First-principles data

[r2SCAN+rVV10] a Ge dangling bond (backed by three Ge) near the interface of HfO2 on Ge(001), 0.7 Å into the Ge from interface 2, the lower (001) face of Ge against HfO2, total charge 0, reaction: Ge• + HF → Ge-F + H (remark: one path at one site in one model; the released atom ends up bonded, not free; not checked against measurements): initial-state energy relative to the isolated neutral dangling bond and gas-phase HF = -0.96 eV, energy of the transition state with respect to the neutral dangling bond plus free HF = -0.90 eV
[HISS] Si₂Ge-back-bonded Ge dangling bond near the interface of SiO2 with strain-free Si0.75Ge0.25(001), 0.9 Å into the Si0.75Ge0.25 from interface 1, total charge 0, reaction: Ge• + HF → Ge-F + H (remark: one path at one site in one model; the released atom ends up bonded, not free; not checked against measurements): initial-state energy relative to the isolated neutral dangling bond and gas-phase HF = -0.07 eV, energy of the transition state with respect to the neutral dangling bond plus free HF = 1.49 eV
[r²SCAN] Si dangling-bond site (neighbours: two C, one O) near the SiO2-on-3C-SiC(001) interface, 0.8 Å into the 3C-SiC from interface 1, total charge 0, reaction: Si• + HF → Si-F + H (remark: one path at one site in one model; the released atom ends up bonded, not free; not checked against measurements): initial-state energy relative to the isolated neutral dangling bond and gas-phase HF = -0.34 eV, energy of the transition state with respect to the neutral dangling bond plus free HF = 1.17 eV
[r²SCAN] near-interface Ga dangling bond with three N back-bonds at SiO2/GaN(1-100), 0.7 Å into the GaN from interface 2, total charge 0, reaction: Ga• + HF → Ga-F + H (remark: one path at one site in one model; an end point may not be fully relaxed; not checked against measurements): initial-state energy relative to the isolated neutral dangling bond and gas-phase HF = -0.10 eV, EFS − E(DB⁰) − E(HF, gas) = 0.68 eV, E(separated products) − E(separated reactants) = 0.69 eV